* gas-phase reaction InMe2(dmp) + HF → InMe2F + NMe2Pr, dmp: 3-dimethylaminopropyl: r²SCAN-D4//PBE0-D3(BJ) (remark: not checked against measurements) ΔH(298 K) of reaction -59.1 kJ mol⁻¹
* the aqueous cleavage of the Si-N bond of Si(OH)3-NH2 (a cluster model of silicon nitride) by OH⁻, 1 further explicit water, etchant at 1 mol/L, associative path: ωB97M-V/SMD//B3LYP-D4 (remark: this method missed its lab check; with so few waters the separated reactants lie too high, so the etchant seems too reactive) E_elec(RC) rel. to isolated reactants -76.8 kJ mol⁻¹, electronic energy of the first transition state (Si–O bond formation with hydrogen transfer) with respect to the isolated reactants -29.6 kJ mol⁻¹, relative electronic energy of the first intermediate (adduct, separated reactants = 0) -67.0 kJ mol⁻¹, relative electronic energy of TS2 (H transfer, separated reactants as zero) -46.1 kJ mol⁻¹, E_elec rel. to isolated reactants (2nd intermediate, adduct) -76.6 kJ mol⁻¹, third-step (H transfer) transition-state electronic energy relative to the reactants at infinite separation -69.8 kJ mol⁻¹
* a-InGaO (In:Ga = 1:2), O atom (bonded to 1 In and 3 Ga at 1.95 to 2.15 Å), defect-free, quenched sample 1: HSE06 on r²SCAN geometries (remark: such values missed their lab check; a learned potential made the glass) ¹⁷O quadrupolar coupling constant C_Q -1.62 MHz
* a-InGaZnO4 (6.9 OH/nm²), Cl atom (bonded to Hf; accepting an H bond from O; Cl-Hf 2.54 Å; one of 3 alike) of intact adsorbed HfCl4, coverage 0.86 per nm²: HSE06 ΔSCF on r²SCAN+rVV10 geometries (remark: not checked against measurements; one small patch, and a learned potential made the glass; the surface is metastable, as it has a lower form; a bond of the surface opens) Cl 2p3/2 core-level shift (CLS) from the line of Cl bound to Hf in gas-phase HfCl4 -3.39 eV
* acetic acid adsorbed on bare wurtzite ZnO(10-10), coverage 0.75 per nm², reacted: split into C2H3O2 (on Zn) and H (on O), 1 O-H bond opened: RPBE-D3//r²SCAN+rVV10 (remark: not checked against measurements) reactive adsorption energy from the gas (negative if exothermic) -2.09 eV
* H2 adsorbed on Si-terminated tetragonal WSi2(112): r²SCAN+rVV10//rev-vdW-DF2 (remark: the same calculation in rev-vdW-DF2 missed its lab check) adsorption energy E_ads (negative = bound) -0.06 eV
* CdI2-type TiTe2: PBEsol + Boltzmann transport with electron-phonon scattering (remark: the same calculation in r2SCAN missed its lab check; without dispersion, so weakly bound layers or chains may lie too far apart; the lattice has imaginary phonons at 295 K in one or more functionals) phonon-limited electrical resistivity along a at 295 K 35.2 μΩ cm, phonon-limited electrical resistivity along c at 295 K 68.1 μΩ cm, resistivity due to phonon scattering at T = 295 K (1/σ_avg, with σ averaged over directions) 42.0 μΩ cm, carrier mean free path of the electrons at 295 K, as the ρλ product over the electron-phonon resistivity 5.28 nm
* Al2Cu (I4/mcm), freestanding 0.99-nm-thick (110)-oriented thin film, 9 atomic layers, both faces Al-terminated and cut 1.35 Å above the next Al layer, with 4.9 H atoms/nm² adsorbed in an ordered layer on the top face: DFT (r2SCAN) (remark: not checked against measurements) surface binding energy per adsorbed H atom with respect to ½ H2 (negative if favourable, not ZPE-corrected) -0.36 eV
* isolated neutral Mn–Ta atom pair, lowest electronic state found, relative to the separate atoms: scalar-relativistic PBE0 (remark: not checked against measurements; lacks spin-orbit coupling, which matters here) interaction energy at a separation of 1 Å 119.0 eV, interaction energy at a separation of 1.1 Å 68.49 eV, interaction energy at a separation of 1.2 Å 38.57 eV, interaction energy at a separation of 1.3 Å 20.84 eV, interaction energy at a separation of 1.4 Å 10.58 eV, interaction energy at a separation of 1.5 Å 4.925 eV
* otherwise H-covered Si(001)-2×1, band of the umbrella of SiH3 bonded to Ge (2 modes per cell) at the reacting site after the step Si2H6(g) → SiH3* + SiH3* (at the two atoms of one dimer (bare Ge and bare Ge)), 2.4 nm² cell: DFT-PBEsol (remark: not checked against measurements; the product may have lower forms; rough, from few k-points) absolute IR intensity A per cell (E ∥ surface, both directions summed) 290 km/mol
* amorphous HfO2 with 6.7 OH per nm², reaction [CH3O3S]* + HfCl4 → Cl* + [CH3O3S]HfCl3* at a full inhibitor layer of methanesulfonic acid (bound by MeSO3H + OH* → CH3SO3* + H2O; 4.2 per nm²), less one molecule per cell,, 1.19 nm² cell: r²SCAN+rVV10 (remark: one patch of a glass that a learned potential made; other bonds change too; the reference layer relaxed to a lower form) Bader atomic charge of the O atom taking part in the reaction, at the transition state -1.42 e, Bader atomic charge of the Cl atom taking part in the reaction, at the transition state -0.66 e
* ZrO2, tetragonal, S.G. P42/nmc, 12.5% of cation sites occupied by Ti, stress-free, one quasi-random Zr28Ti4O64 cell: DFT (LDA) (remark: not checked against measurements) average high-frequency dielectric constant ε∞ 5.74
* (Ga, Nb):ZrO2, antipolar orthorhombic Pbca, Ga/(all cations) = 3.12%, Nb/(all cations) = 3.12%, stress-free, one quasi-random Zr30GaNbO64 cell: r²SCAN+rVV10 ECN of O 3.4, mean bond length around O 2.138 Å
* B3 AlAs, substitutional tin impurity at the aluminum site (Sn_Al), with the pure elements as reservoirs: hybrid DFT (HSE06) (remark: not checked against measurements) midgap formation energy 1.25 eV, most stable charge state with the Fermi level at midgap 1 e, formation energy E_f of the defect with charge +1 for a Fermi level at the top of the valence band 0.21 eV
* OH⁻ attack on a Si(NH2)3-CH2SiH3 cluster representing SiCN with Si–C bond rupture in aqueous medium, 3 further explicit waters, etchant at 1 mol/L, associative path: ωB97M-V/SMD//B3LYP-D4 (remark: this method missed its lab check) gas-phase electronic contribution to ΔG‡ at 25 °C -35.4 kJ mol⁻¹, continuum solvation contribution to the Gibbs energy of activation at 25 °C 63.8 kJ mol⁻¹, ZPE part of the Gibbs barrier (25 °C) 17.4 kJ mol⁻¹, ΔH‡_thermal (25 °C, excl. ZPE) -5.8 kJ mol⁻¹, contribution of the entropy of activation to ΔG‡ at 25 °C (−TΔS‡) 64.7 kJ mol⁻¹
* a-InZnO (In:Zn = 1:5), Zn atom (bonded to 4 O; 2.26 Å from the defect) at an O vacancy holding one H (charge +1; as H on metal; the missing O was bonded to 1 In and 4 Zn; nearest metals Zn at 1.8 Å, Zn at 2.2 Å, In at 2.2 Å, Zn at 2.6 Å and Zn at 2.7 Å): DFT (r2SCAN) (remark: not checked against measurements; a learned potential made the glass; without the cell's charged background, about 0.2 eV higher per unit of positive charge; with the core hole its sign may differ) initial-state chemical shift of the Zn 1s binding energy from its mean in the defect-free film 0.09 eV, initial-state Zn 1s core-level binding energy shift relative to the same atom in the defect-free structure -0.23 eV